| Formula | Space group | Method | Result |
|---|---|---|---|
| Ta₂Al₄C₅ (tantalum aluminum carbide) | R3̄m | r²SCAN | product of resistivity and electron mean free path along the least favourable axis 197 ×10⁻¹⁶ Ω m² |
| Ca-Ni-Ga compound Ca₃Ni₃Ga₈ | Immm | r²SCAN | product of resistivity and electron mean free path along the least favourable axis 29.6 ×10⁻¹⁶ Ω m² |
| Ag-Ga compound AgGa₂ | I4/mcm | r²SCAN | product of resistivity and electron mean free path along the least favourable axis 10.2 ×10⁻¹⁶ Ω m² |
| V-Al compound V₄Al₅ | I4/mmm | r²SCAN | product of resistivity and electron mean free path along the least favourable axis 29.7 ×10⁻¹⁶ Ω m² |
| Ca2Pd4Bi3 | Cmce | r²SCAN | product of resistivity and electron mean free path along the least favourable axis 29.0 ×10⁻¹⁶ Ω m² |
| Mg-Zr-Au compound Mg₃ZrAu₂ | Pmc2₁ | r²SCAN | product of resistivity and electron mean free path along the least favourable axis 22.8 ×10⁻¹⁶ Ω m² |
| Y-Pd-Zn compound Y₃PdZn₈ | R3m | r²SCAN | product of resistivity and electron mean free path along the least favourable axis 22.9 ×10⁻¹⁶ Ω m² |
| FeCuZn2 | R-3m | r²SCAN | product of resistivity and electron mean free path along the least favourable axis 26.9 ×10⁻¹⁶ Ω m² |
| RuIr₃O₈ (ruthenium iridium oxide) | Immm | r²SCAN | product of resistivity and electron mean free path along the least favourable axis 19.5 ×10⁻¹⁶ Ω m²; spin polarization of the current 31 % |
| Ba-Pd-Pt-In compound BaPdPtIn₅ | Imm2 | r²SCAN | product of resistivity and electron mean free path along the least favourable axis 29.1 ×10⁻¹⁶ Ω m² |
| Zr-Pd-Al compound ZrPdAl | Pnma | r²SCAN | product of resistivity and electron mean free path along the least favourable axis 29.5 ×10⁻¹⁶ Ω m²; spin polarization of the current -20 % |
| SrPt2Ga5 | Immm | r²SCAN | product of resistivity and electron mean free path along the least favourable axis 23.4 ×10⁻¹⁶ Ω m² |